Simulation summary

crystal & symmetry & case & functional & result \\
\hline
Mg4NiO5 & #139 & - & r²SCAN+U & volume per atom 9.3 Å³/atom \\
Re2OsIr (100) & #25 & - & DFT-r2SCAN & surface energy γ 3.13 J/m2 \\
Ti2O3 & Fddd & - & r²SCAN+U with independent particles and r²SCAN+U's gap, where absorption reaches 1 per μm & optical absorption edge taken at α = 1 μm⁻¹ 0.46 eV \\
Ba3LaSn4O12 & Im-3m & - & r²SCAN, from the optical spectrum & ħω_p (Drude) 3.01 eV \\
NaMgN & #62 & - & DFT-HSE06 & calculated minimum direct band gap 1.93 eV \\
K12WO6 & #148 & - & DFT-r2SCAN & theoretical density 1.80 g/cm³; E_hull (compound itself excluded from the hull) 55 meV per atom; cohesive energy per atom 3.10 eV per atom; D(E_F) 0.29 per eV per atom \\
AlSiAs & #156 & temperature: 300 & Boltzmann equation in r²SCAN & average lattice thermal conductivity at 300 K (r2SCAN) 63.3 W/m·K; worst-direction phonon thermal conductivity k_ph at 300 K (Boltzmann transport, r2SCAN) 49.36 W/m·K; max-to-min anisotropy ratio of the phonon thermal conductivity at 300 K from r²SCAN BTE calculations 1.42; r2SCAN Boltzmann-equation mean phonon linewidth relative to frequency at 300 K 0.32 %; off-diagonal fraction κ_OD/κ_L at 300 K (BTE, r2SCAN) 0.28 % \\
Pb6ZrO8 & P21/c & - & DFT-r2SCAN & formation enthalpy -1.72 eV per atom \\
D019 Ni3Sn & - & - & DFT-r2SCAN & total magnetic moment per atom 0.00 Bohr magnetons per atom \\
BaIr2As2 & #139 & - & DFT-r2SCAN & room-temperature resistivity 47.7 uOhm cm \\
HfTiS6 & P-1 & carriers: electrons & HSE06 with spin-orbit coupling where it matters, at 300 K & electron density-of-states effective mass (HSE06) 1.20 m_0 \\
AuAlSnTe4 & #5 & - & HSE06+D3 & calculated energy gap 0.63 eV \\